Computed values

Task: estimate the r2SCAN+rVV10 result for an isolated slab with 6 metal-atom layers built from bulk P21/c HfO₂ in the (-111) orientation (2 H₂O per face per 44 Å² cell, 2 Y_Hf and 1 O vacancy, dopants in the central layers) (remark: not checked against measurements; sensitive to the arrangement of H; the k-mesh can miss a band edge).
Answer: ionization energy (IE) on the side with the higher vacuum energy 6.57 eV, lower of the two faces' vacuum levels minus the valence band edge energy 6.07 eV, electron affinity Eea of the termination with the higher vacuum energy 2.61 eV, electron affinity of the surface with the lower vacuum level 2.11 eV and computed band-gap energy (counting any surface states) 3.97 eV

Q: What does r2SCAN+rVV10 give for a free-standing (010) film of 6 cation layers cut from antipolar orthorhombic (Pbca) HfO2 (indexed on a 10.0 × 5.2 × 5.0 Å cell, with 2 × (O replaced by NH) on each face per 50 Å² cell) (remark: not checked against measurements; sensitive to the arrangement of H; the k-mesh can miss a band edge)?
A: The ionisation energy (mean of both faces) is 6.74 eV, the electron affinity referenced to the mean vacuum level of the two surfaces is 2.99 eV and the computed band-gap energy (counting any surface states) is 3.75 eV.

Task: estimate the r2SCAN+rVV10 result for a freestanding (101)-oriented tetragonal ZrO₂ (P42/nmc) thin film with a thickness of 6 cation layers (indexed on a 3.6 × 3.6 × 5.2 Å cell, clean surfaces, 1 Hf substituting for Zr per 45 Å² cell, dopants in the subsurface cation layer) (remark: not checked against measurements; the k-mesh can miss a band edge).
Answer: E_vac − E_VBM at the surface closest to the dopants 7.15 eV, IP (far surface) 7.14 eV, E_vac − E_CBM at the surface near the dopants 2.92 eV, electron affinity of the far surface 2.91 eV and computed band-gap energy (counting any surface states) 4.23 eV

Q: What does one-shot HSE06 on r2SCAN+rVV10 orbitals and geometries give for a free-standing (111) film of 6 cation layers cut from monoclinic (P21/c) HfO2 (bare, doped with 2 Al for Hf and 1 O vacancy per 49 Å² cell, dopants in the middle layers) (remark: not checked against measurements; the k-mesh can miss a band edge)?
A: The ionization energy (IE) on the side with the higher vacuum energy is 7.93 eV, the lower of the two faces' vacuum levels minus the valence band edge energy is 7.45 eV, the electron affinity Eea of the termination with the higher vacuum energy is 2.48 eV, the electron affinity of the surface with the lower vacuum level is 2.00 eV and the computed band-gap energy (counting any surface states) is 5.45 eV.

Task: estimate the r2SCAN+rVV10 result for a (001) slab in vacuum with 4 cation layers cleaved from bulk α-PbO₂-type SnO₂ (space group Pbcn) (indexed with a = 4.7 Å, b = 5.7 Å, c = 5.2 Å, no adsorbates) (remark: not checked against measurements; it may have no barrier to the lower form; only metastable; the k-mesh can miss a band edge).
Answer: ionisation energy (mean of both faces) 7.57 eV and electron affinity referenced to the mean vacuum level of the two surfaces 6.43 eV

Q: What does r2SCAN+rVV10 give for an antipolar o-Hf₀.₅Zr₀.₅O₂ (001) film (Pbca, freestanding, 6 cation layers thick) (indexed on a 10.0 × 5.2 × 5.1 Å cell, Hf and Zr in alternate planes, bare, doped with 1 La for Hf and 1 interstitial H per 53 Å² cell, dopants in the middle layers) (remark: not checked against measurements; the k-mesh can miss a band edge)?
A: The ionization energy (IE) on the side with the higher vacuum energy is 7.09 eV, the lower of the two faces' vacuum levels minus the valence band edge energy is 6.92 eV, the electron affinity Eea of the termination with the higher vacuum energy is 3.10 eV, the electron affinity of the surface with the lower vacuum level is 2.93 eV and the computed band-gap energy (counting any surface states) is 3.99 eV.

Q: What does one-shot HSE06 on r2SCAN+rVV10 orbitals and geometries give for an antipolar o-ZrO₂ (010) film (Pbca, freestanding, 6 cation layers thick) (indexing cell 10.1 Å × 5.3 Å × 5.1 Å, HF uptake of 2 per 51 Å² per side) (remark: not checked against measurements; sensitive to the arrangement of H; the k-mesh can miss a band edge)?
A: The ionisation energy (mean of both faces) is 8.44 eV, the electron affinity referenced to the mean vacuum level of the two surfaces is 2.96 eV and the computed band-gap energy (counting any surface states) is 5.49 eV.

Task: estimate the r2SCAN+rVV10 result for a freestanding (101)-oriented tetragonal ZrO₂ (P42/nmc) thin film with a thickness of 6 cation layers (orientation referred to a 3.6 Å × 3.6 Å × 5.2 Å cell, uncovered faces, each 45 Å² cell containing 1 Zn in place of central-layer Zr plus 1 O vacancy) (remark: not checked against measurements; the doped film is only metastable; the k-mesh can miss a band edge).
Answer: ionization energy (IE) on the side with the higher vacuum energy 7.16 eV, lower of the two faces' vacuum levels minus the valence band edge energy 6.87 eV, electron affinity Eea of the termination with the higher vacuum energy 2.93 eV, electron affinity of the surface with the lower vacuum level 2.65 eV and computed band-gap energy (counting any surface states) 4.22 eV

Q: What does r2SCAN+rVV10 give for a free-standing (-201) film of 6 cation layers cut from θ (C2/m) Al2O3 (indexed on a 11.8 × 2.9 × 5.6 Å cell, 2×1 cell, with 2 HF taken up on each face per 41 Å² cell) (remark: the same calculation in HSE06 missed its lab check; sensitive to the arrangement of H; the k-mesh can miss a band edge)?
A: The IP (bulk VBM, average of both sides) is 6.51 eV.